{"formula": "AgRb3Si4", "sg": "Pmmn, No. 59", "xc": "r2SCAN", "calculated density [g/cm^3]": 3.07, "energy above the convex hull of competing phases [meV atom⁻¹]": -19, "cohesive energy E_c [eV/atom]": 3.09}
{"formula": "Hg2S4Si", "sg": "I-42m, No. 121", "xc": "r²SCAN+rVV10", "volume [Å³ per atom]": 24}
{"formula": "Pd2SrY (001) surface", "sg": "P4/mmm, No. 123", "xc": "r²SCAN+rVV10", "surface energy per unit area [J m-2]": 0.9}
{"formula": "AgBi2Pt", "sg": "P-3m1, No. 164", "xc": "r²SCAN+rVV10", "modulus of rigidity [GPa]": 24, "Young's modulus E [GPa]": 66}
{"formula": "RbS4Y", "sg": "P4/nbm, No. 125", "xc": "r²SCAN+rVV10", "E_form [eV/atom]": -1.5}
{"formula": "CdKN3O6", "sg": "R3, No. 146", "xc": "r²SCAN+rVV10", "modulus of rigidity [GPa]": 15, "Young's modulus E [GPa]": 39}
{"formula": "Ag8CoF28Sc4Zn3", "sg": "P-1, No. 2", "xc": "HSE06", "calculated bandgap [eV]": 3.2}
{"formula": "Ta2NbC2", "sg": "R-3m", "xc": "PBEsol", "modulus of rigidity [GPa]": 170, "Young's modulus E [GPa]": 425}
{"formula": "InS3Sb", "sg": "Cmc21, No. 36", "xc": "r²SCAN+rVV10", "calculated density [g/cm^3]": 4.65, "energy above the convex hull of competing phases [meV atom⁻¹]": 68, "cohesive energy E_c [eV/atom]": 3.40}
{"formula": "PtTiO4", "sg": "I41md", "xc": "r2SCAN", "modulus of rigidity [GPa]": 88, "Young's modulus E [GPa]": 236}
{"formula": "NiSSn", "sg": "Pca21, No. 29", "xc": "r²SCAN+rVV10", "compression modulus [GPa]": 114}
{"formula": "hexagonal CdS", "xc": "RPBE", "remark": "relaxed again to a volume 8% larger than its try's", "H adsorption energy (RPBE) [eV]": 1.29}
{"formula": "BaCuLaS3 (101) surface", "sg": "Pnma, No. 62", "xc": "r²SCAN+rVV10", "surface energy per unit area [J m-2]": 0.7}
{"formula": "Cd8Hg3S12Sn", "sg": "P1, No. 1", "xc": "HSEsol", "volume [Å³ per atom]": 25}
{"formula": "BaCo2Si2", "sg": "I4/mmm, No. 139", "xc": "r2SCAN", "mean energy for a set of vacant lattice sites [eV]": 1.93}
{"formula": "InNaS2", "sg": "R-3m, No. 166", "xc": "an optimally tuned hybrid (PBE-based)", "optimally tuned short-range exact-exchange fraction [%]": 25.4, "quadratic spread of the Wannier function used to tune the functional [Å²]": 2.47}
{"formula": "Y3TaO7", "sg": "C2221", "xc": "HSE06", "remark": "without LO-TO splitting", "maximum zone-center phonon frequency (no LO-TO splitting) [cm-1]": 907}
{"formula": "MoSn2Th", "sg": "Pnma, No. 62", "xc": "r²SCAN+rVV10", "total magnetic moment per atom [μB/atom]": 0.0}
{"formula": "Ba2NiO6W (111) surface", "sg": "Fm-3m, No. 225", "xc": "r²SCAN+U", "surface energy per unit area [J m-2]": 1.1}
{"formula": "AlCdSbTe", "sg": "Pmn21, No. 31", "xc": "rev-vdW-DF2", "total magnetic moment per atom [μB/atom]": 0.0}
{"formula": "BaIrO3", "sg": "Cmcm, No. 63", "xc": "r2SCAN", "calculated bandgap [eV]": 0.0, "expt.": "BaIrO3 (9R, C2/m): optical gap 0.15 eV (single crystal, approximate, gap opening below the 180 K magnetic transition)"}
{"formula": "N4YZr4 (31-2) surface", "sg": "C2/m, No. 12", "xc": "the study of adsorption in HSE06+D4 (starting from r²SCAN's structures)", "HSE06+D4 adsorption energy of oxygen [eV]": -2.914}
{"formula": "Zr3NiO", "sg": "Cmcm", "xc": "r2SCAN", "volume [Å³ per atom]": 16}
{"formula": "Cd2Si(P2O7)2", "sg": "C2/c", "case": "Po on Cd's site", "xc": "the study of a defect in HSE06 (with r²SCAN's lattice and size correction)", "donor ionisation energy E_C − E_D calculated with HSE06 [eV]": 2.73, "defect acceptor charge transition level (CTL) relative to E_V from the HSE06 hybrid functional [eV]": 4.61, "HSE06 energy separation between the deepest defect level and the nearest band edge [eV]": 2.96}